Calculated properties

[r2SCAN+rVV10] ferroelectric o-phase (Pca21) Hf₀.₅Zr₀.₅O₂ (001) layer between two grounded W (110) contacts, 8 cation planes thick, ordered alloy, bcc W strained to fit the film, abrupt single-domain model, polarization counted from cubic fluorite, with 1 O added for each outermost cation at its top interface, at the bottom electrode (remark: this method missed its lab check; includes any change in the interface's bonding): electron barrier change ΔΦ_n upon polarization switching (away from the electrode minus toward it) = -0.56 eV, effective electrode screening length (λ_eff) = -0.047 Å
[ωB97X-D3(BJ)] gas-phase ligand exchange Rh(MeCp)(chd) + Al(CH3)3 → Rh(CH3)(chd) + Al(MeCp)(CH3)2, chd: 1,3-cyclohexadiene: S(TS) − ΣS(isolated starting reactants) at 298 K and 1 bar for step 1 of 2 on the singlet path = -205.6 J/(mol K), zero-point correction to the barrier measured from the separated reactants for step 1 of 2 on the singlet pathway = 5.5 kJ/mol
[r²SCAN] zinc-blende gallium(III) phosphide (space group F4̄3m, No. 216), Zr dopant on a Ga site (Zr(Ga)), charge +1, atom: Ga with 4 P at 2.35 to 2.38 Å, 3.9 Å from the defect: ground-state Bader charge of Ga = 0.80 e, Ga Bader charge variation ΔQ with respect to the perfect lattice = 0.00 e
[HSE06] wurtzite ZnO (space group P63mc), Cu on Zn's site next to a vacancy of O, charge 0, spin 1/2, about Cs symmetry, nucleus: O with 4 Zn at 1.97 to 2.01 Å, 3.12 Å from the atom with the most spin (remark: this charge is never the stable one; the sign means little, as η is near 1): oxygen-17 quadrupole coupling constant (QCC) = -0.81 MHz, nuclear quadrupole coupling asymmetry η = 0.90
[PBEsol] H diffusion along the Σ5 (210)[001] symmetric tilt grain boundary in fcc Ag (remark: the same calculation in r2SCAN missed its lab check): E(substitutional H) − E(most stable H state there) = 0.19 eV, excess energy of H on an interstitial site over the most favorable H configuration there = 0.00 eV
[HISS] alpha-aluminium oxide (space group R3̄c, No. 167), C–vacancy complex (C(Al)–Va(O)), spin magnetic moments of 0 and 1 μB in charge states +3 and +2, respectively, metastable in charge state +3 (remark: one charge is never the lowest (negative U); such values missed their lab check): emission linewidth at 0 K for electron capture by the +3 charge state = 0.91 eV, spectral width of the emission at T = 0 K (h⁺ capture, initial q = +2) = 1.00 eV
[r2SCAN+rVV10] ZnO in the flat-layer P6_3/mmc-type hexagonal structure (planarity imposed), with Li on 16.7% and In on 16.7% of cation sites, relaxed lattice parameters and positions (zero stress), one Zn₃₂Li₈In₈O₄₈ SQS, no configurational averaging: effective coordination number (ECN) of Zn = 4.2, average length of bonds to Zn = 2.019 Å, effective coordination number (ECN) of Li = 4.1, average length of bonds to Li = 2.043 Å, effective coordination number (ECN) of In = 4.8, average length of bonds to In = 2.104 Å
[rev-vdW-DF2] uncoated MgO(100) substrate, ordered monolayer of the thiol C8H18S (R-SH → RS* + H*, R = octyl, H* on a surface anion) (remark: this kind of calculation missed its lab check; at one density or more, protons moved, so the layer isn't quite the equation's product): grafting density σ with minimum energy per molecule (σ = 3.25, 3.79 or 4.55) = 4.55 molecules/nm²
[HSE06+rVV10 on r2SCAN+rVV10 geometries] isolated In atom on suspended defect-free single-layer 2H-WSe₂, strained 6% biaxially in tension, adsorption minimum, periodically repeated 81-atom sheet (remark: the spin state depends on the k-mesh): highest occupied molecular orbital (HOMO) energy with respect to the vacuum on the atom's side of the sheet = -4.43 eV, lowest unoccupied level relative to vacuum on the atom side = -4.15 eV
[rev-vdW-DF2] Ir(111) covered by a quarter monolayer of fcc-hollow O in a (2×2) structure, band of the C-H stretch of CH bonded to two C and Pt (3 modes per cell) at the reacting site after the step Pt(MeCp)Me3 → C9H15Pt* + H* (Pt(MeCp)Me3 dissociates at a C-H bond of the ring's methyl), cell area 1.0 nm² (remark: such values missed their lab check in r2SCAN+rVV10; the product may have lower forms): intensity-weighted band center in the harmonic approximation = 3138 cm⁻¹
[r²SCAN] Cu substituting for Ru at the coincidence interface of RuAl(110) with Ta-terminated WC-type TaN(0001), A = 1.51 nm² per solute, coincidence lattice of 6:10 surface meshes, azimuthal rotation 24.7°, TaN strained by 1.6% and -0.5% (remark: this method missed its lab check; an idealized interface, with no sites tried inside the TaN; its electronic state is unsure; the host has moments that may be an artifact; the conductor would break within itself first): solute-induced change in the work of separation per solute atom in the Rice-Wang model, solute on the RuAl side after fracture (negative = embrittling) = -0.61 eV, shift in the work of separation per unit interface area due to segregation, for cleavage leaving the solute on RuAl = -0.06 J/m²
[r2SCAN with half a core hole] amorphous In-Ga-Zn oxide (In:Ga:Zn = 1:2:1), O atom (of a hydroxyl; neighbours Ga at 1.93 Å (which has 5 O), Ga at 1.93 Å (4 O); H at 0.970 Å; 0.97 Å from the defect) at interstitial H (charge +1; as a hydroxyl; nearest metals Ga at 2.5 Å, Ga at 2.5 Å, Zn at 2.9 Å, In at 3.0 Å and In at 4.0 Å), 1 eV broadening, energy scale calibrated to ZnO's measured peak (remark: not checked against measurements; a learned potential made the glass; includes a lasting rearrangement of the glass): σ_abs at the only O K-edge peak = 1.70 Mb
[r²SCAN] a-InGaZnO (In:Ga:Zn = 3:2:1), Ga atom (bonded to 4 O; 3.46 Å from the defect) at an O vacancy holding two H (charge 0; as two H on metals; the missing O was bonded to 3 In and 1 Ga; nearest metals In at 2.1 Å, Ga at 2.2 Å, In at 2.4 Å, In at 2.4 Å and Ga at 3.7 Å) (remark: not checked against measurements; a learned potential made the glass; with the core hole its sign may differ): initial-state contribution to the Ga 1s binding energy shift from the average over Ga atoms in the defect-free film = -0.61 eV, defect-induced initial-state shift in the Ga 1s binding energy of the same atom = -0.08 eV
[PBEsol on HSE06 geometries] rutile TiO2 (space group P42/mnm), Mo on Ti's site, charge -1, spin 3/2, about D2h symmetry: total spin population on the Mo atoms = 1.78 electrons, total spin population on the O atoms = 0.41 electrons, total spin population on the Ti atoms = 0.81 electrons
[ωB97M-V/SMD//B3LYP-D4] Si-O bond cleavage in Si(OH)₂-O of ring Si(OH)₂O(SiH₂O)₃ by H₃PO₄ with H₃O⁺ in water (SiO₂ cluster model), 3 extra explicit H2O, [preassociated etchant] = 1 M, associative mechanism (remark: this method missed its lab check; the change with temperature is unreliable): Gibbs energy of activation at 80 °C taken as the largest increase from the reactants or any preceding minimum = 83.0 kJ/mol, log10(k_Eyring/s⁻¹) per bond at 80 °C with 1 mol/L pre-associated etchant = 0.6, Gibbs energy of activation at 160 °C taken as the largest increase from the reactants or any preceding minimum = 101.6 kJ/mol, log10(k_Eyring/s⁻¹) per bond at 160 °C with 1 mol/L pre-associated etchant = 0.7
[HSE06 on r2SCAN geometries] AlSb (space group F-43m), Zn on Al's site at the Al core of the 30° Shockley partial, Burgers vector 1/6⟨112⟩, line along ⟨110⟩, glide plane (111), core structure: glide set, with its core atoms paired along the line, one defect per 17.5 Å of line (remark: the same calculation in r2SCAN missed its lab check in Si; includes the potential of a charged line, which depends on the cell): E_b to the dislocation (E_b > 0 attractive), E_F − E_VBM = 0.28 eV = 1.03 eV, E_b to the dislocation (E_b > 0 attractive), E_F − E_VBM = 1.35 eV = -0.02 eV